We ran DD-PBE0 on HSE06 geometries on a Hg atom occupying a Si lattice site (HgSi) in beta-trisilicon tetranitride in No. 176 (charge +1, spin 3/2, about C1 symmetry, nucleus: N with 2 Si at 1.74 Å and 1 Hg at 2.13 Å, with the most spin) (remark: the ground state is unsure) and found that its a<sub>iso</sub>(¹⁴N) is 11.0 MHz, its dipolar hyperfine coupling T of ¹⁴N (A∥ = A<sub>iso</sub> + 2T) is 11.6 MHz, its ¹⁴N quadrupole coupling constant e²qQ/h is 4.02 MHz and its Voronoi spin population of the atom is 0.795 electrons.